Calculated properties

At the r2SCAN level, Ga2InCa (space group P4/mmm) shows an Im ε_inter at ħω = 0.5 eV of 82, an Im ε_inter at ħω = 0.75 eV of 52, an Im ε_inter at ħω = 1 eV of 63, an Im ε_inter at ħω = 1.25 eV of 46, an Im ε_inter at ħω = 1.5 eV of 31 and an Im ε_inter at ħω = 2 eV of 16.